First-principles data

- strontium pyrovanadate (Sr2V2O7) (space group P-1): r2SCAN bulk modulus B_0 76 GPa